GGA-PBE run on HfTi3O8 (C2/m) finished: volume = 11.2 Å³/atom